DFT results

crystal; case; functional; remark; result
α-cristobalite SiO2(101) with 4.9 single silanols per nm²; those unreacted O-H bonds that were held in place (2 per cell) around the step Zn-O-H* + HfCl4 → Zn-O-HfCl3* + HCl (earlier: ZnMe2 binds at O-H and loses Me as CH4, then H2O replaces the grafted group's Me with OH, releasing CH4), 1.6 nm² cell; finite-field PBEsol; "not checked against measurements; each bond is taken as a local mode"; pre-reaction IR intensity summed over their stretching modes, with the field perpendicular to the surface 12 km/mol
Si(111), with one H on each top Si atom; those unreacted Si-H bonds that were held in place (5 per cell) around the step Si-H* + MoO2Cl2 → Si-MoO2Cl* + HCl, 1.2 nm² cell; finite-field PBEsol; "not checked against measurements; each bond is taken as a local mode"; pre-reaction IR intensity summed over their stretching modes, with the field perpendicular to the surface 57 km/mol
4H-SiC(0001) with 1 ML of H atop the surface Si atoms; those unreacted Si-H bonds that were held in place (7 per cell) around the step Si-H* + MoO2Cl2 → Si-MoO2Cl* + HCl, in-plane cell area of 1.0 nm²; finite-field PBEsol; "not checked against measurements; the product may have lower forms; each bond is taken as a local mode"; post-reaction IR intensity summed over their stretching modes, with the field perpendicular to the surface 58 km/mol